At the r2SCAN level, Hᵢ× in tetragonal AuTi₂ (I4/mmm) (27-site supercell) shows a largest shift of a host atom of 0.252 Å.